Computed values

α-Al2O3, Ir interstitial defect, spin state with total moment 0 μB for defect charge -1 and 1 μB for defect charge -2 by DFT-HSE06 (remark: the same atoms are lower as another defect; one vibration describes it poorly; from an extrapolated curve; such values missed their lab check) => HR factor, q = -2, starting at the q = -1 geometry 78
otherwise H-terminated Si(001)-(2×1) with rebonded SB steps, reaction H2O(g) → OH* + H* (dissociative adsorption) at the two atoms of the upper terrace's last dimer (bare Si and bare Si), 4.73 nm² simulation cell by r²SCAN+rVV10 => new O-Si bond length in the product 1.66 Å, new H-Si bond length in the product 1.49 Å
Ge-Si bond-breaking step in wet etching of SiGe (modeled by the Ge(SiH3)(OH)2-SiH3 cluster) by liquid water, neat H₂O, associative path, 3 added explicit H₂O by ωB97M-V/C-PCM//B3LYP-D4 (remark: this method missed its lab check) => Gibbs energy change ΔG for forming the prereaction complex from the separated reactants at 25 °C 7.5 kJ/mol, ΔG of the first intermediate (adduct) vs. separated reactants at 25 °C 104.7 kJ/mol, relative free energy of TS2 at 25 °C (Ge-Si cleavage, separated reactants taken as zero) 165.3 kJ/mol, Gibbs free energy change at 25 °C from the separated reactants to the second intermediate, with the bond broken and a new group bonded to the central atom 159.4 kJ/mol, Gibbs free energy of the product complex relative to the separated reactants at 25 °C -13.8 kJ/mol
reaction Ni(dmap)* → Ni* + dmap* on Al/Ni-terminated NiAl(110), dmap: 1-dimethylamino-2-propoxide by harmonic transition-state theory on rev-vdW-DF2 (remark: this method missed its lab check on barriers) => log10 k_fwd (s⁻¹) at 200 °C 4.9, log10 k_fwd (s⁻¹) at 300 °C 6.4, log10 k_fwd (s⁻¹) at 400 °C 7.4, 300 °C reverse rate constant per site at unit coverages, log10(k/s⁻¹) 10.7